Calculated properties

Task: estimate the r²SCAN result for scheelite-type calcium molybdate (+2% isotropic strain within the (110) plane).
Answer: E_strain 4.533 meV/atom and mean in-plane stress σ_∥ (positive = tensile) 2.738 GPa